AuCoO2 in R-3m, neutral Au-on-Co antisite, 28-atom cell, from the pure elements
functional: BLYP
remark: doubtful: it includes the strain energy of another functional's geometry
E_f: 6.28 eV

Rh3Si in I4/mcm, No. 140, aluminum-for-silicon substitution, 1 in 8
functional: r²SCAN+SOC
ΔE_sub: 0.21 eV